{"formula": "ZnBeCu2", "sg": "P4/mmm", "xc": "PET-MAD corrected by r2SCAN, by thermodynamic integration", "ΔV/V on melting (DFT-corrected MLIP) [%]": 4.4}